{"formula": "migration of the H atom deeper into Mo at its (111) surface", "case": "1.9 H nm⁻², initial state: lowest-energy site ≤ 2.15 Å deep, final state: lowest-energy site 2.15–4.3 Å deep", "xc": "r2SCAN+rVV10 on rescaled rev-vdW-DF2 geometries", "remark": "the same calculation in rev-vdW-DF2 missed its lab check", "overall electronic energy barrier (w/o ZPVE) [eV]": 0.24}
{"formula": "alpha-quartz silicon dioxide", "sg": "P3₂21", "case": "defect pair of Mg at the Si position and a Li interstitial, spin state with total moment 1 μB for defect charge 0 and 0 μB for defect charge -1", "xc": "hybrid DFT (HSE06)", "remark": "such values missed their lab check", "emission FWHM at 0 K for electron capture in charge state 0 [eV]": 0.72, "free-to-bound emission linewidth at 0 K (hole capture in charge state -1) [eV]": 0.53}
{"formula": "bare Al(111)", "case": "ordered monolayer of the thiol C12H10S (R-SH → RS* + ½ H2, R = biphenyl-4-yl), 3.63 molecules per nm², 1 per cell", "xc": "r2SCAN+rVV10 on rev-vdW-DF2 geometries", "remark": "not checked against measurements", "bare-surface work function Φ0 [eV]": 4.17}
{"formula": "4H-silicon carbide", "case": "defect pair of a C-on-Si antisite defect and a vacant Si site, h and k Si sites, moment 0 μB for q = 0 and 1 μB for q = -1, metastable structure for q = -1", "xc": "DFT (r2SCAN)", "remark": "the spin is unsure; may be a broken-symmetry spin state; such values missed their lab check", "relaxation energy in charge state 0, from the equilibrium geometry of charge state -1 [eV]": 0.27, "Huang-Rhys parameter for charge state 0, from the relaxed geometry of charge state -1": 4.1, "effective harmonic phonon energy of the q = 0 potential energy curve in the 0/-1 configuration coordinate diagram [meV]": 55, "relaxation energy in charge state -1, from the equilibrium geometry of charge state 0 [eV]": 0.26, "Huang-Rhys parameter for charge state -1, from the relaxed geometry of charge state 0": 4.0, "effective harmonic phonon energy of the q = -1 potential energy curve in the 0/-1 configuration coordinate diagram [meV]": 54}
{"formula": "ZB gallium(III) arsenide", "case": "defect pair of Si at the As position and Sn at the Ga position, defect charge 0, point group C3v", "xc": "PBEsol at r2SCAN's lattice", "average Si–Ga bond length (3 bonds of the defect Si, 64-site supercell, single k-point) [Å]": 2.373}
{"formula": "hydroxylated monoclinic ZrO₂ (1̄11) facet with 4.5 μ-OH groups per nm²", "case": "Mg atom (bonded to 5 C, and to 2 O of the surface) of intact adsorbed MgCp2, surface coverage 0.75 nm⁻²", "xc": "r2SCAN ΔSCF on r2SCAN+rVV10 geometries", "remark": "not checked against measurements; partly dissociated, with a bond stretched by over 18%; a bond of the surface opens", "Mg 2p3/2 core-level binding-energy shift relative to Mg with 10 C neighbours in gaseous bis(cyclopentadienyl)magnesium [eV]": -1.80, "initial-state part of the Mg 2p3/2 shift (relative to Mg bonded to 10 C in gaseous MgCp2) [eV]": -0.69, "final-state (screening) part of the Mg 2p3/2 shift (relative to Mg bonded to 10 C in gaseous MgCp2) [eV]": -1.11}
{"formula": "attack of water that breaks the Si–Si bond of the SiGe cluster model SiF₃-Si(SiH₃)₂GeH₃ in the aqueous phase", "case": "associative mechanism, in pure water, 3 extra water molecules treated explicitly", "xc": "LC-ωPBE-D3(BJ)/SMD//B3LYP-D4", "remark": "this method missed its lab check; the change with temperature is unreliable", "base-10 logarithm of the per-bond Eyring rate (s⁻¹) in neat water at 80 °C": -2.1, "base-10 logarithm of the per-bond Eyring rate (s⁻¹) in neat water at 160 °C": -0.8}
{"formula": "single Mo adatom on Ta(110) covered by one pseudomorphic Ru layer", "xc": "DFT-PBEsol", "remark": "not checked against measurements; the adatom is metastable, as it's lower once it enters or rearranges the surface; it may sink or react before it hops; the clean slab's structure differs between functionals; the added element's arrangement is assumed", "adatom–substrate atom exchange barrier [eV]": 0.573}